DFT results

At the PBEsol level, Sn3Ge3S4Te2 (Cm) shows a volume of 24.1 Å³ per atom.
At the AM05 level, chalcopyrite zinc germanium phosphide (under biaxial strain of -1.5% in the (001) plane, other dimensions fixed) shows an energy relative to the unstrained cell of 5.618 meV/atom and a mean in-plane stress, positive in tension of -2.994 GPa.